DFT results

Within HSE06 on HSE06+D3(BJ) geometries, a W atom (bonded to 6 Se at 2.52 to 2.53 Å; 3.2 Å into the monolayer WSe2 from the interface) in a stack of amorphous Al2O3 on monolayer WSe2 (remark: one small model of the interface) is found to have an intrinsic-atomic-orbital (IAO) charge of W (ground state) of 0.32 e.
Within ωB97M-V//r²SCAN+rVV10, the ligand transfer F* + Al(CH3)3 → CH3* + AlF(CH3)2, which hands CH3 to a top Li atom (originally bonded to 5 F) on LiF(100) slab (simulation cell with a 1.18 nm² cross-section parallel to the surface) (remark: not checked against measurements) is found to have an adsorption energy before reaction (negative if bound) of -1.15 eV.
Within r2SCAN, Cu₀.₉₁₇Pt₀.₀₈₃ (fcc, random solid solution) is found to have a lattice constant a of 3.616 Å, a mean Cu-Cu bond length of 2.550 Å, a mean Cu-Pt bond length of 2.591 Å and a mean Pt-Pt bond length of 2.692 Å.
Within ωB97M-V//ωB97X-D3(BJ), gaseous ReO2(NH2) (name: amidodioxorhenium) (remark: not checked against measurements) is found to have a vertical ionization energy of 9.19 eV, an adiabatic ionization energy of 9.08 eV, a vertical electron affinity of 0.88 eV and an adiabatic electron affinity of 1.62 eV.